r²SCAN + spin-orbit coupling predicts that CuInHfSe4 (space group Imma) has a spin-orbit split-off energy of 0.22 eV, an energy separation of the spin-split valence bands of 0.00 meV, a k-linear spin-splitting coefficient of the valence band of 0.00 eV Å, a spin splitting of the conduction band of 0.00 meV and a spin-splitting parameter α of the conduction band of 0.00 eV Å.

r²SCAN predicts that In$_{3}$ZnPt$_{12}$ (space group P4/mmm) has a mean Bader atomic volume of platinum of 17.1 Å3, a mean Bader atomic volume of zinc of 9.8 Å3 and a mean Bader atomic volume of indium of 12.7 Å3.

r²SCAN predicts that Pt$_{2}$LaB (space group P6$_{2}$22) has a number of electrons in occupied 2p states per B atom of 2.5 and an occupied B 2p band center relative to the Fermi level of -4.35 eV.

r²SCAN gives Al$_{4}$ZnCa$_{3}$ (space group Pmmn) a partial DOS of Ca 3d states at E$_{F}$ per eV and Ca atom of 0.25, a partial DOS of Zn 3d states at E$_{F}$ per eV and Zn atom of 0.006 and a partial DOS of Al 3p states at E$_{F}$ per eV and Al atom of 0.21.

r²SCAN+U gives ZrMn$_{2}$Ge$_{4}$O$_{12}$ (space group P4/nbm) a mean Bader atomic volume of manganese of 10.6 Å3, a mean Bader atomic volume of zirconium of 9.8 Å3, a mean Bader atomic volume of germanium of 7.4 Å3 and a mean Bader atomic volume of oxygen of 13.9 Å3.

r²SCAN gives FeTi$_{10}$Sb$_{5}$ (space group I422) a number of electrons in occupied 5p states per Sb atom of 3.8 and an occupied Sb 5p band center relative to the Fermi level of -3.89 eV.

r²SCAN+rVV10 gives RuLa$_{2}$ (space group C2/m) an unscreened Drude plasma energy of 2.55 eV, a minimum unscreened plasma energy over polarizations of 2.12 eV, a lowest bulk plasmon energy of 10.95 eV, a solar energy absorption of an opaque layer of 41 %, a daylight transmission at 10 nm thickness of 18 % and a width of the hyperbolic region of 0.00 eV.

r²SCAN gives CuBa$_{2}$O$_{4}$ (space group I4/mmm) a magnitude of the Cu quadrupole coupling constant of 10.5 MHz and a highest nuclear quadrupole resonance frequency of copper of 5.27 MHz.

r²SCAN gives Y2Cu4AgGa3 (space group P-4m2) a formation energy per atom of -0.37 eV atom⁻¹.

r²SCAN gives AlPdNiHf (space group P6$_{3}$mc) an imaginary dielectric function ε$_{2}$ (interband only) at 0.5 eV of 24, an imaginary dielectric function ε$_{2}$ (interband only) at 0.75 eV of 28, an imaginary dielectric function ε$_{2}$ (interband only) at 1 eV of 28, an imaginary dielectric function ε$_{2}$ (interband only) at 1.25 eV of 17, an imaginary dielectric function ε$_{2}$ (interband only) at 1.5 eV of 15 and an imaginary dielectric function ε$_{2}$ (interband only) at 2 eV of 9.4.

r²SCAN gives Cu$_{2}$NiY$_{6}$ (space group Immm) a net spin moment of 0.05 Bohr magnetons per atom.

r²SCAN predicts that CdRbCsF$_{4}$ (space group I4mm) has an electron density-of-states effective mass of 0.50 m_0, an effective DOS N$_{c}$ (T = 300 K) of 8.9e+18 cm⁻³, a ΔE to next CB of 2.63 eV, an effective hole mass of 2.2 m_0, a m$_{h}$* (DOS) of 5.4 m_0 and an effective DOS N$_{v}$ (T = 300 K) of 3.2e+20 cm⁻³.

r²SCAN+U gives Mo$_{2}$RuNaO$_{8}$ (space group C2/m) a nearest-neighbour Mo–O distance of 1.71 Å, a nearest-neighbour Ru–O distance of 2.01 Å and a nearest-neighbour Na–O distance of 2.41 Å.

HSE predicts that SrLaFeSnO6 (space group Pc) has a maximum absolute local magnetic moment on Fe (atomic-sphere integration) of 4.05 μB.

r²SCAN gives CuNi$_{2}$Ti (space group I4/mmm) a DOS at the Fermi level of 0.43 per eV per atom.

r²SCAN predicts that AlBiO$_{3}$ (space group P2$_{1}$/c) has a bulk modulus of 31.6 GPa.

r²SCAN+rVV10 gives Bi$_{3}$ScBa (space group Pbcm) a mean Bader atomic volume of barium of 29.7 Å3, a mean Bader atomic volume of scandium of 12.9 Å3 and a mean Bader atomic volume of bismuth of 41.8 Å3.

r²SCAN predicts that WAgCa$_{2}$O$_{6}$ (space group P2$_{1}$/c) has a mean combined spin moment of each Ag atom and the polarization it induces of 1 μB.

HSE predicts that MoCr$_{2}$O$_{8}$ (space group Cmm2) has a calculated direct band gap of 2.60 eV.

r²SCAN+rVV10 gives BaPdAs (space group I41md) a plasma energy of 3.13 eV, a Fermi velocity v$_{F}$ (rms) of 4.22 ×10⁵ m/s, a figure of merit ρ$_{0λ}$ of 22.3 ×10⁻¹⁶ Ω m², a minimum unscreened plasma frequency of 2.44 eV, a maximum plasma frequency of 3.42 eV and a best-axis ρλ of 18.6 ×10⁻¹⁶ Ω m².

r²SCAN predicts that Ti2Pd2Pt (space group Cmcm) has a plasma energy of 2.89 eV, a Fermi velocity v$_{F}$ (rms) of 2.87 ×10⁵ m/s, a figure of merit ρ$_{0λ}$ of 18.5 ×10⁻¹⁶ Ω m², a minimum unscreened plasma frequency of 2.34 eV, a maximum plasma frequency of 3.17 eV and a best-axis ρλ of 15.4 ×10⁻¹⁶ Ω m².

r²SCAN gives AlTi$_{3}$Zr$_{2}$ (space group P-62c) a number of electrons in occupied 4d states per Zr atom of 3.2, an occupied Zr 4d band center relative to the Fermi level of -1.35 eV, a number of electrons in occupied 3d states per Ti atom of 2.9, an occupied Ti 3d band center relative to the Fermi level of -1.09 eV, a number of electrons in occupied 3p states per Al atom of 2.6 and an occupied Al 3p band center relative to the Fermi level of -2.22 eV.

r²SCAN gives MgRh3Si7 (space group R-3c) a mean Bader atomic volume of magnesium of 6.0 Å3, a mean Bader atomic volume of rhodium of 20.1 Å3 and a mean Bader atomic volume of silicon of 13.5 Å3.

r²SCAN gives Ni$_{2}$CoP (space group Pnma) a magnetic moment on the cobalt atom of 1.54 μB and a magnetic moment on the nickel atom of 0.14 μB.

r²SCAN gives In$_{5}$Ir$_{2}$Ti$_{4}$ (space group P2/m) a nearest-neighbour Ti–Ir distance of 2.59 Å, a nearest-neighbour Ir–In distance of 2.83 Å and a minimum In–In interatomic distance of 2.97 Å.

r²SCAN+rVV10 gives MnBi$_{2}$Te$_{4}$ (space group R-3m) an electron density-of-states effective mass of 1.1 m_0, an effective DOS N$_{c}$ (T = 300 K) of 2.7e+19 cm⁻³, a gap to the next-higher conduction band in the same spin channel of 0.22 eV, an effective hole mass of 0.65 m_0, a m$_{h}$* (DOS) of 0.69 m_0 and an effective DOS N$_{v}$ (T = 300 K) of 1.4e+19 cm⁻³.

r²SCAN predicts that V$_{2}$Na$_{5}$N$_{5}$ (space group C2/m) has a hole eff. mass (b direction) of 0.60 m_0 and a hole mass 5° off the bc-plane normal of 22 m_0.

HSE predicts that TiOBr (space group Pmmn) has a calculated band gap of 2.20 eV. Measurements on it find a band gap of 1.65 eV.

r²SCAN gives PtNi$_{2}$Co (space group I-4m2) a magnetic moment on the cobalt atom of 2.07 μB and a magnetic moment on the platinum atom of 0.40 μB.

r²SCAN predicts that Mg$_{6}$La$_{2}$Si$_{3}$ (space group P-62m) has a mean Bader atomic volume of lanthanum of 25.5 Å3, a mean Bader atomic volume of magnesium of 8.9 Å3 and a mean Bader atomic volume of silicon of 42.5 Å3.

r²SCAN+rVV10 gives ZrBaSe$_{3}$ (space group Pnma) a Bader partial charge averaged over Ba sites of 1.45 e, a Bader partial charge averaged over Zr sites of 2.06 e and a Bader partial charge averaged over Se sites of -1.17 e.

r²SCAN predicts that VTiGeC (space group P-6m2) has a volume per atom of 12.5 Å³/atom.